ReMo2SSe5 [Cm], (001) in-plane biaxial strain of -0.8%
functional: r2SCAN+D3(BJ)
volume: 19.6 Å³/atom

In5PAs2Sb2 [C2/m]
functional: DFT-r2SCAN
lowest optical phonon at the zone centre (negative if imaginary): 42.11 cm⁻¹

B2AsN [P-4m2]
functional: GFN1-xTB (tight binding)
volume: 9.6 Å³/atom

Ga5N2Sb3 [R3m]
functional: DFT-HSE06
computed band gap: 0.00 eV

Na6S2Se [I4/mmm]
functional: DFT-r2SCAN
energy of formation: -1.28 eV/atom

AlAg4 [Immm], using the Mg4Al cell parameters
functional: DFT-PBEsol
remark: without LO-TO splitting
top optical phonon: 65 cm-1

Ti2Ag [I4/mmm]
functional: PBEsol+DMFT
largest lasting moment of a d shell in the paramagnet: 0.113 μB
largest instantaneous moment of a d shell: 1.680 μB
mass enhancement of the quasiparticles: 1.176

Al2RuTi3N2 [P3m1]
functional: DFT-HSE06
remark: doubtful: it includes the strain energy of another functional's geometry
energy of formation: -0.91 eV/atom